1. bare a-HfO2 modified by 2:1 F-for-O replacement (5.0/nm²), recoil ejection of HfF5 from the surface, whole HfF5 group kicked away from the surface along its normal, ligands shared with neighbours included, 1 Hf-F and 4 F-Hf surface bonds, Hf 1.87 Å below the topmost atom, 1.19 nm² slab cell at 0 K, single trajectory, 13.05 eV recoil: r2SCAN molecular dynamics (remark: a learned potential made the glass) pull-back force on HfF5 at 17.03 fs 5.59 eV/Å, pull-back force on HfF5 at 38.03 fs 4.01 eV/Å, pull-back force on HfF5 at 59.03 fs 1.69 eV/Å, pull-back force on HfF5 at 82.43 fs 1.42 eV/Å, pull-back force on HfF5 at 106.57 fs 1.11 eV/Å, pull-back force on HfF5 at 130.6 fs 0.79 eV/Å